{"formula": "In-Zn-O in the amorphous phase (In:Zn at. ratio 1:3)", "case": "O atom (bonded to 1 In and 3 Zn at 1.95 to 2.12 Å) (the higher in coupling of 2 such), melt-quench model no. 6, without defects", "xc": "HSE06 on r2SCAN geometries", "remark": "such values missed their lab check; a learned potential made the glass", "quadrupole coupling C_Q of ¹⁷O [MHz]": 3.16}
{"formula": "non-crystalline In–Ga–Zn oxide with [In]:[Ga]:[Zn] = 1:1:2", "case": "O atom (bonded to 1 Ga and 3 Zn; to 3 Zn without the defect; 3.56 Å from the defect) at interstitial H (charge +1; as a hydroxyl; nearest metals Ga at 2.5 Å, In at 2.7 Å, Zn at 2.7 Å, Zn at 2.7 Å and Zn at 2.9 Å)", "xc": "LAK on r2SCAN geometries", "remark": "such values missed their lab check; a learned potential made the glass", "quadrupole coupling C_Q of ¹⁷O [MHz]": -1.52}
{"formula": "In-Ga-O in the amorphous phase (In:Ga at. ratio 1:5)", "case": "O atom (bonded to 3 Ga at 1.82 to 1.92 Å), melt-quench model no. 6, without defects", "xc": "HSE06 on r2SCAN geometries", "remark": "such values missed their lab check; a learned potential made the glass", "quadrupole coupling C_Q of ¹⁷O [MHz]": 4.20}
{"formula": "non-crystalline In–Ga–Zn oxide with [In]:[Ga]:[Zn] = 4:1:1", "case": "O atom (bonded to 2 In and 1 Zn at 1.93 to 2.12 Å), melt-quench model no. 7, without defects", "xc": "r²SCAN", "remark": "such values missed their lab check; a learned potential made the glass", "quadrupole coupling C_Q of ¹⁷O [MHz]": 3.69, "field-gradient asymmetry η": 0.21}
{"formula": "non-crystalline In–Ga–Zn oxide with [In]:[Ga]:[Zn] = 1:3:2", "case": "O atom (bonded to 1 Ga and 2 Zn; 3.16 Å from the defect) at an O vacancy holding one H (charge -1; as H on metal; the missing O was bonded to 2 Ga and 1 Zn; nearest metals Ga at 1.6 Å, Zn at 1.7 Å, Ga at 1.9 Å, Ga at 2.9 Å and Zn at 3.4 Å)", "xc": "LAK on r2SCAN geometries", "remark": "such values missed their lab check; a learned potential made the glass; it may ionize in a larger cell; metals trap two of the electrons, and in HSE06 such forms are almost never as stable as charge +1; the sign means little, as η is near 1", "quadrupole coupling C_Q of ¹⁷O [MHz]": -3.97}
{"formula": "Ga-Zn-O in the amorphous phase (Ga:Zn at. ratio 1:1)", "case": "O atom (bonded to 1 Ga and 3 Zn; 3.04 Å from the defect) at an O vacancy (charge 0; the missing O was bonded to 1 Ga and 2 Zn; nearest metals Ga at 1.5 Å, Zn at 1.6 Å, Zn at 1.7 Å, Zn at 3.5 Å and Zn at 3.6 Å)", "xc": "r²SCAN", "remark": "such values missed their lab check; a learned potential made the glass", "quadrupole coupling C_Q of ¹⁷O [MHz]": -2.60, "field-gradient asymmetry η": 0.84}
{"formula": "non-crystalline In–Ga–Zn oxide with [In]:[Ga]:[Zn] = 5:1:6", "case": "O atom (bonded to 2 In and 2 Zn; 3.48 Å from the defect) at interstitial H (charge -1; as a hydroxyl; nearest metals Zn at 2.4 Å, Zn at 2.4 Å, Zn at 2.4 Å, Ga at 2.6 Å and In at 2.7 Å)", "xc": "LAK on r2SCAN geometries", "remark": "such values missed their lab check; a learned potential made the glass; it may ionize in a larger cell; metals trap two of the electrons, and in HSE06 such forms are almost never as stable as charge +1; includes a lasting rearrangement of the glass; the sign means little, as η is near 1", "quadrupole coupling C_Q of ¹⁷O [MHz]": -0.81}
{"formula": "Ga-Zn-O in the amorphous phase (Ga:Zn at. ratio 2:1)", "case": "O atom (bonded to 2 Ga and 1 Zn at 1.80 to 1.92 Å), melt-quench model no. 5, without defects", "xc": "r²SCAN", "remark": "such values missed their lab check; a learned potential made the glass", "quadrupole coupling C_Q of ¹⁷O [MHz]": 4.55, "field-gradient asymmetry η": 0.81}
{"formula": "a-InGaZnO4 obtained at a quenching rate of 3 K ps⁻¹", "case": "O atom (bonded to 1 Ga and 3 Zn; 3.31 Å from the defect) at an O vacancy with one H 2.4 Å away (charge -1; as H on metal; the missing O was bonded to 2 Ga and 1 Zn; the metals nearest to the vacant site are Zn at 1.4 Å, Ga at 1.4 Å, Ga at 2.0 Å, Zn at 3.4 Å and Zn at 3.7 Å)", "xc": "r²SCAN", "remark": "such values missed their lab check; a learned potential made the glass; it may ionize in a larger cell; metals trap two of the electrons, and in HSE06 such forms are almost never as stable as charge +1", "quadrupole coupling C_Q of ¹⁷O [MHz]": -2.78, "field-gradient asymmetry η": 0.52}
{"formula": "amorphous In-Ga-Zn oxide (In:Ga:Zn = 2:3:1)", "case": "O atom (bonded to 2 In and 1 Ga; 3.81 Å from the defect) at an O vacancy holding two H (charge +2; as one H on metal and a hydroxyl; the missing O was bonded to 1 In and 2 Ga; nearest metals Ga at 1.8 Å, In at 2.2 Å, Ga at 2.5 Å, Ga at 3.4 Å and Ga at 3.8 Å)", "xc": "HSE06 on r2SCAN geometries", "remark": "such values missed their lab check; a learned potential made the glass", "quadrupole coupling C_Q of ¹⁷O [MHz]": 3.33}
{"formula": "non-crystalline In–Ga–Zn oxide with [In]:[Ga]:[Zn] = 2:1:2", "case": "O atom (bonded to 2 In and 1 Zn; to 3 In and 1 Zn without the defect; 2.54 Å from the defect) at an O vacancy holding one H (charge +1; as H on metal; the missing O was bonded to 1 In and 3 Zn; nearest metals Zn at 1.9 Å, Zn at 2.3 Å, Zn at 2.5 Å, In at 2.8 Å and Zn at 3.8 Å)", "xc": "r²SCAN", "remark": "such values missed their lab check; a learned potential made the glass", "quadrupole coupling C_Q of ¹⁷O [MHz]": 5.01, "field-gradient asymmetry η": 0.72}
{"formula": "In-Ga-O in the amorphous phase (In:Ga at. ratio 2:1)", "case": "O atom (bonded to 3 In and 1 Ga at 1.89 to 2.65 Å), melt-quench model no. 8, without defects", "xc": "HSE06 on r2SCAN geometries", "remark": "such values missed their lab check; a learned potential made the glass", "quadrupole coupling C_Q of ¹⁷O [MHz]": 4.80}